Calculated properties

formula	symmetry	functional	result
Pb2NbO2(SeO3)2Cl	No. 4	r²SCAN	electron DOS mass m_de 4.1 m0; CB effective density of states at 300 K 2.1e+20 per cm³; ΔE to next CB 1.00 eV; hole mass 4.7 m0; density of states effective mass of holes 7.4 m0; effective density of states for holes at T = 300 K 5e+20 per cm³
C14H32N6	No. 2	r2SCAN+rVV10	electron DOS mass m_de 1.7 m0; CB effective density of states at 300 K 5.8e+19 per cm³; ΔE to next CB 0.34 eV; hole mass 3.5 m0; density of states effective mass of holes 5.8 m0; effective density of states for holes at T = 300 K 3.5e+20 per cm³
Al3AsSe3	No. 8	r2SCAN+rVV10	electron DOS mass m_de 0.60 m0; CB effective density of states at 300 K 1.2e+19 per cm³; ΔE to next CB 0.56 eV; hole mass 0.93 m0; density of states effective mass of holes 2.7 m0; effective density of states for holes at T = 300 K 1.1e+20 per cm³
CuMg30AlO32 (copper magnesium aluminum oxide)	No. 123	r²SCAN	electron DOS mass m_de 0.38 m0; CB effective density of states at 300 K 5.9e+18 per cm³; ΔE to next CB 2.24 eV; density of states effective mass of holes 15 m0; effective density of states for holes at T = 300 K 1.5e+21 per cm³; splitting of the top two valence bands 0.60 eV
TlBr2Cl	Pnna	r2SCAN+rVV10	electron DOS mass m_de 0.86 m0; CB effective density of states at 300 K 2e+19 per cm³; ΔE to next CB 0.00 eV; hole mass 3.9 m0; density of states effective mass of holes 5.2 m0; effective density of states for holes at T = 300 K 3e+20 per cm³
NiCo3F8 (nickel cobalt fluoride)	No. 1	r2SCAN+U	electron DOS mass m_de 30 m0; CB effective density of states at 300 K 4e+21 per cm³; CB1–CB2 separation within the CBM spin channel 0.03 eV; density of states effective mass of holes 22 m0; effective density of states for holes at T = 300 K 2.6e+21 per cm³; splitting between the top valence band and the next same-spin band 0.02 eV
CeAsO3	No. 11	r2SCAN+U	electron DOS mass m_de 4.3 m0; CB effective density of states at 300 K 2.2e+20 per cm³; CB1–CB2 separation within the CBM spin channel 0.02 eV; spin splitting between the conduction band edges 0.23 eV; density of states effective mass of holes 27 m0; effective density of states for holes at T = 300 K 3.5e+21 per cm³
Gd3In5O12 (gadolinium indium oxide)	No. 230	r²SCAN	electron DOS mass m_de 0.19 m0; CB effective density of states at 300 K 2.1e+18 per cm³; CB1–CB2 separation within the CBM spin channel 1.95 eV; spin splitting between the conduction band edges 0.09 eV; hole mass 4.6 m0; density of states effective mass of holes 4.7 m0
NaLiSr2H6	Fm-3m	r²SCAN	electron DOS mass m_de 0.88 m0; CB effective density of states at 300 K 2.1e+19 per cm³; ΔE to next CB 1.05 eV; hole mass 0.53 m0; density of states effective mass of holes 1.1 m0; effective density of states for holes at T = 300 K 2.9e+19 per cm³
Ba2YMnS5 (barium yttrium manganese sulfide)	No. 36	r2SCAN+rVV10	electron DOS mass m_de 4.0 m0; CB effective density of states at 300 K 2e+20 per cm³; CB1–CB2 separation within the CBM spin channel 0.02 eV; hole mass 5.3 m0; density of states effective mass of holes 6.6 m0; effective density of states for holes at T = 300 K 4.3e+20 per cm³
In2(TeO3)3	No. 62	r²SCAN	electron DOS mass m_de 6.0 m0; CB effective density of states at 300 K 3.7e+20 per cm³; ΔE to next CB 0.00 eV; hole mass 3.4 m0; density of states effective mass of holes 6.0 m0; effective density of states for holes at T = 300 K 3.7e+20 per cm³
MoBr6 (molybdenum bromide)	No. 148	r2SCAN+rVV10	electron DOS mass m_de 1.2 m0; CB effective density of states at 300 K 3.4e+19 per cm³; ΔE to next CB 0.23 eV; hole mass 0.55 m0; density of states effective mass of holes 1.1 m0; effective density of states for holes at T = 300 K 3e+19 per cm³
NaLiOsBr6 (sodium lithium osmium bromide)	No. 163	r2SCAN+rVV10	electron DOS mass m_de 7.8 m0; CB effective density of states at 300 K 5.4e+20 per cm³; CB1–CB2 separation within the CBM spin channel 0.00 eV; hole mass 4.7 m0; density of states effective mass of holes 3.6 m0; effective density of states for holes at T = 300 K 1.7e+20 per cm³
C20H14F4I2N4O2	No. 2	r2SCAN+rVV10	electron DOS mass m_de 3.1 m0; CB effective density of states at 300 K 1.4e+20 per cm³; ΔE to next CB 0.10 eV; hole mass 4.0 m0; density of states effective mass of holes 3.6 m0; effective density of states for holes at T = 300 K 1.7e+20 per cm³
Na2Li2SeS	No. 99	r²SCAN	electron DOS mass m_de 0.31 m0; CB effective density of states at 300 K 4.3e+18 per cm³; ΔE to next CB 0.60 eV; hole mass 1.0 m0; density of states effective mass of holes 5.3 m0; effective density of states for holes at T = 300 K 3.1e+20 per cm³
ordered SnSe0.5S1.5	No. 166	r2SCAN+rVV10	electron DOS mass m_de 0.66 m0; CB effective density of states at 300 K 1.3e+19 per cm³; ΔE to next CB 0.00 eV; hole mass 1.1 m0; density of states effective mass of holes 5.2 m0; effective density of states for holes at T = 300 K 3e+20 per cm³